Calculations on a surface Ti atom (bonded to 5 N, and to O of the adsorbate; level with the adsorbate-free surface's top heavy atom; one of 2 alike) beside reacted EtCOOH (split into C3H5O2 (on Ti) and H (on Ti)) on pristine TiN(100) (θ = 0.86 nm⁻²) with RPBE ΔSCF on r2SCAN+rVV10 geometries (remark: its lab check passed, but had no case like this; other products may be lower) yield a ΔEB(Ti 2p3/2) relative to the substrate line of 0.34 eV.
With r2SCAN ΔSCF on r2SCAN+rVV10 geometries, we obtain for a surface Ti atom (bonded to 8 Si, and to N of the adsorbate; 0.1 Å below the adsorbate-free surface's top heavy atom) beside reacted N2O (split into N2 (on Ti) and O (on Si and Ti)) on TiSi2(001) (Strukturbericht C54, clean surface) (θ = 0.64 nm⁻²) (remark: its lab check passed, but had no case like this; the thin slab distorts; the surface is metastable, as it has a lower form; other products may be lower) a ΔEB(Ti 2p3/2) relative to the substrate line of 0.25 eV, a ΔBE_initial(Ti 2p3/2) vs. substrate peak of 0.54 eV and a final-state contribution to the Ti 2p3/2 core-level shift relative to the substrate peak of -0.29 eV.
Calculations on a surface Ti atom (bonded to 5 O, and to O of the adsorbate; 0.8 Å below the adsorbate-free surface's top heavy atom) beside reacted MoOCl4 (split into Cl3MoO (on O and Ti) and Cl (on Ti)) on pristine anatase TiO2(101) (θ = 0.86 nm⁻²) with r2SCAN ΔSCF on r2SCAN+rVV10 geometries (remark: its lab check passed, but had no case like this; other products may be lower; less sure for a transition metal in a compound) yield a ΔEB(Ti 2p3/2) relative to the substrate line of -0.13 eV, a ΔBE_initial(Ti 2p3/2) vs. substrate peak of -0.29 eV and a final-state contribution to the Ti 2p3/2 core-level shift relative to the substrate peak of 0.16 eV.